DFT results

| Formula | Space group | Method | Remark | CBM effective mass [m_e] |
|---|---|---|---|---|
| Sr4SeTe3 | Cmmm | DFT (LDA) | doubtful | 0.36 |